First-principles data

We ran r2SCAN meta-GGA on an O atom (bonded to 2 In and 1 Ga; 3.37 Å from the defect) at an O vacancy (charge 0; the missing O was bonded to 1 In, 1 Ga and 2 Zn; nearest metals In at 1.7 Å, Zn at 1.9 Å, Zn at 2.2 Å, Ga at 2.6 Å and In at 3.6 Å) in amorphous indium gallium zinc oxide with an atomic ratio of In:Ga:Zn = 3:2:1 (remark: such values missed their lab check; a learned potential made the glass; includes a lasting rearrangement of the glass) and found that its oxygen-17 quadrupolar coupling C_Q is 3.32 MHz and its asymmetry parameter of the nuclear quadrupole interaction is 0.26.
When an O atom (bonded to 2 Ga and 1 Zn at 1.83 to 1.93 Å) (the higher in coupling of 2 such) in amorphous Ga-Zn oxide (Ga:Zn = 2:1) (defect-free, quenched sample 8) is calculated with r2SCAN with semicore states (remark: such values missed their lab check; a learned potential made the glass), the oxygen-17 quadrupolar coupling C_Q is 5.29 MHz.
We ran LAK on r2SCAN geometries on an O atom (bonded to 2 In and 1 Ga; 3.69 Å from the defect) at an O vacancy holding one H (charge -1; as H on metal; the missing O was bonded to 1 In and 3 Ga; nearest metals Ga at 1.4 Å, Ga at 2.0 Å, Ga at 2.3 Å, In at 3.1 Å and Ga at 3.3 Å) in amorphous In-Ga oxide (In:Ga = 1:2) (remark: such values missed their lab check; a learned potential made the glass; metals trap two of the electrons, and in HSE06 such forms are almost never as stable as charge +1) and found that its oxygen-17 quadrupolar coupling C_Q is 4.77 MHz.
We ran r2SCAN meta-GGA on an O atom (bonded to 3 Ga; 3.23 Å from the defect) at an O vacancy (charge 0; the missing O was bonded to 3 Ga; nearest metals Ga at 1.4 Å, Ga at 1.6 Å, Ga at 2.8 Å, Ga at 3.2 Å and Ga at 3.4 Å) in indium gallium oxide (amorphous, 1 In per 5 Ga) (remark: such values missed their lab check; a learned potential made the glass) and found that its oxygen-17 quadrupolar coupling C_Q is 4.50 MHz and its asymmetry parameter of the nuclear quadrupole interaction is 0.39.
We ran r2SCAN meta-GGA on an O atom (bonded to 2 In and 2 Zn; to 3 In and 1 Zn without the defect; 1.80 Å from the defect) at an O vacancy (charge 0; the missing O was bonded to 1 In and 3 Zn; nearest metals Zn at 1.9 Å, In at 2.2 Å, Zn at 2.3 Å, Zn at 2.3 Å and In at 3.3 Å) in indium zinc oxide (amorphous, 2 In per 1 Zn) (remark: such values missed their lab check; a learned potential made the glass; includes a lasting rearrangement of the glass) and found that its oxygen-17 quadrupolar coupling C_Q is -1.68 MHz and its asymmetry parameter of the nuclear quadrupole interaction is 0.82.